DFT results

We ran r2SCAN+rVV10 on cubic ordered InSb0.75As0.25 (P-43m, #215) and found that its stiffness matrix element C11 is 69.2 GPa, its stiffness matrix element C12 is 38.4 GPa and its stiffness matrix element C44 is 30.8 GPa.
We ran r2SCAN+rVV10 on Ag2Sn3Br8 (C2/m) and found that its formation energy per atom is -0.66 eV atom⁻¹.
We ran r²SCAN on hexagonal BaRhAl9 (P63/mmc, #194) and found that its Re(ε) at 633 nm is -7.5 and its dielectric loss factor ε″ at 633 nm wavelength is 34.
We ran r²SCAN on tetragonal TaNb14Sn (P4/mmm, #123) and found that its unscreened free-carrier plasma energy ħω_p is 5.31 eV, its lowest plasmon energy ħω_pl is 20.68 eV, its Q_LSP (−ε′/ε″) at 633 nm is 0.46, its solar absorptance αs (opaque) is 33 %, its visible light transmittance of a 10 nm film is 24 % and its width of the energy range where the principal components of Re ε differ in sign is 0.00 eV.
When orthorhombic TlGdMnSe3 (Cmcm, #63) is calculated with r2SCAN+rVV10, the Bader volume averaged over Tl sites is 30.5 Å3, the Bader volume averaged over Gd sites is 17.3 Å3, the Bader volume averaged over Mn sites is 13.8 Å3 and the Bader volume averaged over Se sites is 34.0 Å3.
When tetragonal Rb2TlNpF8 (I-4m2, #119) is calculated with r²SCAN, the NV (300 K) is 4.8e+20 per cm³, the valence-band separation Ev1 − Ev2 within the VBM spin channel is 0.01 eV and the energy separation between the spin-up and spin-down valence-band maxima is 0.58 eV.
We ran r²SCAN on hexagonal Cs3Mo2O7Br (P63/mmc, #194) and found that its electron density-of-states effective mass is 16 m_0, its effective conduction band density of states (300 K) is 1.5e+21 per cm³, its spacing of the two lowest CBs is 0.00 eV, its effective hole mass is 35 m_0, its valence band DOS mass is 26 m_0 and its NV (300 K) is 3.4e+21 per cm³.
When monoclinic Sc6CO5 (C2/m, #12) is calculated with r²SCAN, the imaginary part of the dielectric constant due to interband transitions at 0.5 eV is 60, the imaginary part of the dielectric constant due to interband transitions at 0.75 eV is 27, the imaginary part of the dielectric constant due to interband transitions at 1 eV is 9.8, the imaginary part of the dielectric constant due to interband transitions at 1.25 eV is 4.7, the imaginary part of the dielectric constant due to interband transitions at 1.5 eV is 2.8 and the imaginary part of the dielectric constant due to interband transitions at 2 eV is 1.4.
When orthorhombic Y3MgAgAu2Al2 (Amm2, #38) is calculated with r²SCAN, the width of the energy range where the principal components of Re ε differ in sign is 0.00 eV and the mean ε2 over 800–2500 nm (interband only, no Drude term) is 32.
When tetragonal CoAgAl2 (P4/mmm, #123) is calculated with r²SCAN, the maximum ρλ over the transport axes is 19.7 ×10⁻¹⁶ Ω m².
When rhombohedral CaLa2Rh (R3m, #160) is calculated with r²SCAN, the energy above the ground-state hull is 32 meV atom⁻¹, the atomisation energy per atom is 4.28 eV atom⁻¹ and the crystal density is 4.76 g/cc.
When tetragonal Pd5PbP (P4/mmm, #123) is calculated with r²SCAN, the imaginary part of the dielectric constant due to interband transitions at 3 eV is 12 and the imaginary part of the dielectric constant due to interband transitions at 5 eV is 6.5.
When rhombohedral Au2BiAs (R-3m, #166) is calculated with HSE, the calculated bandgap is 0.00 eV.
When orthorhombic LaMg4Al2 (Cmmm, #65) is calculated with r²SCAN, the CIE L* is 85, the a* value is 2, the b* value is -2 and the CIE 1976 a,b chroma is 2.
When monoclinic Sr2TmWO6 (C2/m, #12) is calculated with r2SCAN+U, the formation energy per atom is -3.19 eV atom⁻¹.
When tetragonal HfVO4 (I41md, #109) is calculated with r2SCAN+U, the bulk modulus divided by modulus of rigidity is 1.74, the P-wave velocity VP is 6.57 km s⁻¹, the transverse sound velocity is 3.75 km s⁻¹, the vm is 4.17 km s⁻¹, the θD is 554 K and the amorphous limit of the lattice thermal conductivity is 1.6 W/(m K).
When monoclinic Ba2Ir (C2/m, #12) is calculated with r2SCAN+rVV10, the 5p-projected electron count per Ba site in the occupied bands is 6.0, the barium 5p band centre (filled states only, Fermi level at zero) is -13.73 eV, the 5d-projected electron count per Ir site in the occupied bands is 8.7 and the iridium 5d band centre (filled states only, Fermi level at zero) is -1.83 eV.
When orthorhombic Cd(BrO3)2·2H2O (P212121, #19) is calculated with r2SCAN+SOC, the spin-orbit-induced spin splitting in the valence band is 4 meV, the SOC-induced conduction-band spin splitting is 13 meV and the conduction-band spin-splitting coefficient α is 0.21 eV Å.
When monoclinic Ti4VN5 (C2/m, #12) is calculated with HSE, the calculated bandgap is 0.00 eV.
When monoclinic Y2PtGe (P21/m, #11) is calculated with r²SCAN, the mean ε2 over 800–2500 nm (interband only, no Drude term) is 27.
We ran r²SCAN on cubic Ti4Co7Ge6 (Im-3m, #229) and found that its Bader volume averaged over Ti sites is 9.8 Å3, its Bader volume averaged over Co sites is 12.5 Å3 and its Bader volume averaged over Ge sites is 15.6 Å3.
We ran r²SCAN on Mg3Co2Ga (Fd-3m) and found that its 3d-projected electron count per Co site in the occupied bands is 8.0, its cobalt 3d band centre (filled states only, Fermi level at zero) is -1.94 eV, its 4s-projected electron count per Ga site in the occupied bands is 1.4, its gallium 4s band centre (filled states only, Fermi level at zero) is -7.12 eV, its 4p-projected electron count per Ga site in the occupied bands is 3.1 and its gallium 4p band centre (filled states only, Fermi level at zero) is -3.47 eV.
When tetragonal CrNi2Pt (I-4m2, #119) is calculated with r²SCAN, the maximum ρλ over the transport axes is 11.1 ×10⁻¹⁶ Ω m².
We ran r²SCAN on orthorhombic LiPa2TaO8 (Cmmm, #65) and found that its electron effective mass me* along the c direction is 5.0 m_0, its electron effective mass along [100] is 5.6 m_0 and its b-axis electron effective mass is 6.1 m_0.
When orthorhombic MnFeF4 (Pnc2, #30) is calculated with r2SCAN+U shifted to the HSE06 gap, the refractive index n (λ → ∞) is 1.53, the optical dielectric constant is 2.34, the refractive index at a wavelength of 589 nm is 1.54, the Δn(λ → ∞) is 0.014, the optical anisotropy Δn (589 nm) is 0.014 and the Vd is 58.
When perovskite-type RbNbO3 (Amm2, #38) is calculated with r²SCAN, the stiffness matrix element C11 is 328 GPa, the stiffness matrix element C12 is 86.3 GPa, the stiffness matrix element C13 is 86.5 GPa, the stiffness matrix element C22 is 175 GPa, the stiffness matrix element C23 is -7.2 GPa and the stiffness matrix element C33 is 152 GPa.
We ran r²SCAN on BaY6Si3B6O24F2 (P3m1) and found that its 5p-projected electron count per Ba site in the occupied bands is 5.9, its centre of gravity of the occupied Ba 5p states with respect to the top of the valence band is -9.97 eV, its 4d-projected electron count per Y site in the occupied bands is 1.1, its centre of gravity of the occupied Y 4d states with respect to the top of the valence band is -2.71 eV, its 3p-projected electron count per Si site in the occupied bands is 0.9 and its centre of gravity of the occupied Si 3p states with respect to the top of the valence band is -4.04 eV.
We ran r²SCAN on orthorhombic ErNiGe3 (Cmmm, #65) (remark: metallic, and in good metals electrons carry most of the heat) and found that its bulk modulus divided by modulus of rigidity is 1.67, its P-wave velocity VP is 4.84 km s⁻¹, its transverse sound velocity is 2.79 km s⁻¹, its vm is 3.10 km s⁻¹, its θD is 355 K and its amorphous limit of the lattice thermal conductivity is 0.86 W/(m K).
We ran r²SCAN on rhombohedral ScAuAl4Ge2 (R-3m, #166) and found that its calculated band gap in the presence of spin-orbit coupling is 0.00 eV.
We ran r²SCAN on monoclinic RaAuO2 (C2/m, #12) and found that its electric field gradient (EFG) Vzz at radium nuclei is 43.1 ×10²¹ V/m² and its electric field gradient asymmetry η at the radium nucleus is 0.98.
When tetragonal La2RhCuAs2O2 (P-4m2, #115) is calculated with r²SCAN, the stiffness matrix element C11 is 172 GPa, the stiffness matrix element C12 is 62.0 GPa, the stiffness matrix element C13 is 68.3 GPa, the stiffness matrix element C33 is 106 GPa, the stiffness matrix element C44 is 37.8 GPa and the stiffness matrix element C66 is 45.8 GPa.
We ran r²SCAN on rhombohedral NaPb2ScO6 (R3, #146) and found that its atomic volume is 13.3 Å³/atom.